formula  symmetry  case  method  remark  result
fluorinated SiO2 Si-F scission by H2O with HF as the assisting species (Si(OSiH3)3-F cluster, aq.)  -  3 added explicit waters, c(etchant) = 1 mol/L, along the associative path  ωB97M-V/C-PCM//B3LYP-D4  this method missed its lab check; in ωB97M-V/SMD it lies below a neighboring minimum, so is no barrier from that side  Gibbs free energy of the first transition state (Si-O bond formation and H transfer) relative to the separated reactants at 25 °C 73.8 kJ mol⁻¹
gas-phase ion-pair formation e⁻ + nBuOH → CH3CH2CH2CH2O⁺ (rearranged) + H⁻ + e⁻  -  parent molecule: 1-butanol  CCSD(T)//ωB97X-D3(BJ)  not checked against measurements  thermochemical threshold at 0 K 9.78 eV
single yttrium adatom on suspended monolayer PtSe2 (1T polytype) without defects  -  -  rev-vdW-DF2 on r2SCAN+rVV10 geometries  not checked against measurements; may not be converged  penetration barrier through the sheet from the most stable site 2.10 eV
a-In2O3:O_i  -  site that at defect charge 0 hosts a peroxo group, with three O–In bonds of 2.17, 2.46 and 2.46 Å from one O and two of 2.12 and 2.22 Å from the other  HSE06  a learned potential made the glass; not checked against measurements, and a related check on crystals missed; one site in one model; includes a lasting rearrangement of the glass  transition level ε(2-/0) measured from the VBM 1.69 eV
CNCO* on Ru(10-15)  -  -  rev-vdW-DF2  -  minimum adsorbate–surface C–Ru distance 1.99 angstrom; minimum adsorbate–surface N–Ru distance 2.12 angstrom; maximum C-N bond length within the adsorbate 1.50 angstrom; C–O bond length in the adsorbate 1.19 angstrom
two-atom system of uncharged B and Ga in free space  -  pair energy minus the sum of the isolated-atom energies, lowest state found  scalar-relativistic ωB97M-V  not checked against measurements  interaction energy at a separation of 0.35 Å 886.3 eV; interaction energy at a separation of 0.4 Å 642.5 eV; interaction energy at a separation of 0.45 Å 470.5 eV; interaction energy at a separation of 0.5 Å 344.8 eV; interaction energy at a separation of 0.6 Å 188.9 eV; interaction energy at a separation of 0.7 Å 109.8 eV
gaseous CoFCl  -  name: chlorofluorocobalt  r2SCAN-D4//ωB97X-D3(BJ)  not checked against measurements  vertical ionization energy 10.20 eV; first adiabatic ionization energy 10.06 eV; vertical EA 2.41 eV; adiabatic electron affinity (EA_a) 2.42 eV; anion VDE 2.54 eV
CH3CH(CH3)NCHCHNC(CH2)CH3* → CH3CH(CH3)NCHCHNC(CH)CH3* + H* on Al/Ni-terminated NiAl(110)  -  -  RPBE//rev-vdW-DF2  -  activation barrier relative to the adsorbed reactant 0.61 eV; E_TS relative to the gas-phase reactant 0.58 eV
rutile O2Sn  P42/mnm  vanadium substitutional on Sn, charge state +1, free-carrier scattering neglected, defect concentration 1 × 10²⁰ cm⁻³  PBEsol (partly with r2SCAN force constants) + T-matrix and Boltzmann transport  the same calculation in r2SCAN missed its lab check on dopants that give free carriers; the defect's scattering is probably a little low; the change in the bonds probably reaches beyond the atoms calculated  average rate of phonon scattering by defects at 1.5 THz 2.6 ns⁻¹; average rate of phonon scattering by defects at 2 THz 35 ns⁻¹; average rate of phonon scattering by defects at 3 THz 40 ns⁻¹; average rate of phonon scattering by defects at 4 THz 46 ns⁻¹; average rate of phonon scattering by defects at 6 THz 67 ns⁻¹; average rate of phonon scattering by defects at 8 THz 150 ns⁻¹
a-InGaZnO4 obtained at a quenching rate of 270 K ps⁻¹  -  Zn atom (bonded to 4 O; 3.53 Å from the defect) at interstitial H (charge -1; as H on metal; nearest metals Ga at 1.6 Å, Ga at 2.0 Å, In at 2.6 Å, Zn at 3.5 Å and Zn at 3.5 Å)  r2SCAN  such values missed their lab check; a learned potential made the glass; usually not the lowest form at this charge  C_Q(⁶⁷Zn) -20.9 MHz; quadrupole asymmetry parameter η 0.57
AlCl4(a) → AlCl3(a) + Cl(a) on the Al-terminated (110) face of Al3Ti  -  -  rev-vdW-DF2  -  d_TS(Al-Cl), breaking bond 2.78 angstrom; modulus of the imaginary harmonic frequency of the transition structure on a rigid slab 57 cm⁻¹; q_Bader(ads) at the TS -2.12 e; ZPE correction to the forward barrier 0.00 eV
gaseous MoEtCl3⁻  -  quartet, anion of: trichloro(ethyl)molybdenum  ωB97M-V//ωB97X-D3(BJ)  the doublet is spin-contaminated, so the true gap may differ much  ΔE_elec (doublet − quartet) 0.53 eV
first-order saddle point on the gas-phase protolysis pathway from MoF6 + CH3OH to Mo(CH3O)F5 + HF  -  S = 0 pathway  ωB97X-D3(BJ)  -  d(Mo–F) of the breaking bond 2.23 angstrom; MBO of the breaking Mo–F bond 0.47; d(H–O) of the breaking bond 1.28 angstrom; MBO of the breaking H–O bond 0.35; r_Mo–O (forming bond) 2.02 angstrom; Mayer bond order of the developing molybdenum–oxygen bond 0.77
CCCHO* dissociation to CHCC* + O* at the (111) surface of copper  -  -  optB88-vdW//rev-vdW-DF2  not checked against measurements  ΔE_rxn (species adsorbed separately) 0.79 eV
uncovered (111) face of rhodium  -  surface Rh atom (bonded to H and 9 Rh; level with the adsorbate-free surface's top heavy atom; one of 2 alike) beside reacted HCOOH (split into CHO2 (on Rh) and H (on Rh)), coverage 1.01 × 10¹⁴ cm⁻²  r2SCAN+rVV10  other products may be lower  rhodium–hydrogen bond length 1.86 angstrom; minimum bond distance r_min(Rh–Rh) 2.62 angstrom; length of the longest rhodium–rhodium bond 2.77 angstrom
α-Al2O3  R-3c  La on Al's site, charge +1, spin 1/2, about C1 symmetry, nucleus: Al with 6 O at 1.78 to 2.22 Å, 2.22 Å from the atom with the most spin  PBEsol on HSE06 geometries  -  ²⁷Al quadrupolar coupling constant -7.88 MHz; Voronoi spin population of the atom -0.002 electrons